Calculated properties

Calculations on the etch step (*Ge)(*GeH)2GeBr + H2O(g) → (*Ge)(*GeH)GeBr(OH) + *GeH2 (H2O breaking the Ge-Ge chain bond) on H-covered Ge(110) with one adatom bound to each topmost Ge (A_cell = 1.36 nm²) with r2SCAN+rVV10 yield a length of the new Ge-O bond in the product of 1.80 Å and a length of the new Ge-H bond in the product of 1.53 Å.